First-principles data

Within HSE03, Ru₅Ni₂ [R3̄m] is found to have a calculated E_g of 0.00 eV. LaIrSb [P6̄2m] was studied in DFT-PBEsol, where its volume equals 22.4 Å³ per atom. Cs substituting for Ra in Ra2YOsO6 [Fm-3m] (1 in 8) was studied in r²SCAN+D3(BJ)-ATM (remark: not the ground state), where its total spin moment per cell equals 11 Bohr magnetons and its maximum atom-resolved spin moment equals 1.456 Bohr magnetons. Within mBEEF, LaTi₂Ga₄ [I4/mmm] is found to have a mean density of states in a window of roughly ±0.2 eV centred on E_F of 0.818 states/eV per atom. The (11-20) surface of Co4ZnGa3 [R-3m] (6.0 Å film) was studied in DFT-PBEsol, where its mean density of states in a window of roughly ±0.2 eV centred on E_F equals 1.118 states/eV per atom and its maximum atom-resolved spin moment equals 0.426 Bohr magnetons. Neutral antisite aluminum on the germanium sublattice (Al_Ge) (site 2 of 2) in Fe₂AlGe [Pm3̄m] (pure-element reservoirs, 32-atom supercell) was studied in r²SCAN+rVV10 (remark: doubtful: it includes the strain energy of another functional's geometry), where its defect formation enthalpy ΔH_f equals -0.95 eV. Ta4MoWO12 [C2/m] was studied in DFT-PBEsol, where its magnetic moment per atom equals 0.12 μ_B/atom. Within DFT-r2SCAN, a neutral lanthanum vacancy (V_La) in LaGaSe₂ [Pmn2₁] (32 atoms per supercell) is found to have a calculated largest energy gap near the Fermi level of 1.098 eV and a calculated energy separation between the highest filled and lowest empty states of 0.000 eV. Within DFT-PBEsol, Ga₄PBi₃ [P4̄3m] is found to have a volume of 28.4 Å³ per atom. Within DFT-r2SCAN, a (0001)-oriented D019 WIr₃ surface [P6₃/mmc] (film thickness 4.4 Å) is found to have a mean density of states in a window of roughly ±0.2 eV centred on E_F of 1.129 states/eV per atom. Within DFT-r2SCAN, a (110)-oriented Hf₃SiC surface [Cmcm] (film thickness 6.5 Å) is found to have a WF of 3.47 eV. Within DFT-r2SCAN, a (110)-oriented Ba₃SrCa₂ surface [P4/mmm] (film thickness 9.9 Å) (remark: doubtful: the cells may differ in a second way, such as a distortion that only some of them made, so their differences needn't come from the stated change) is found to have a film thickness measured between the outermost atomic centers of 6.793 Å and a shortest nearest-neighbor distance of 3.956 Å.